Computed values

With PBE, we obtain for Sn3C3Si2 (P3m1) a calculated band gap of 0.00 eV.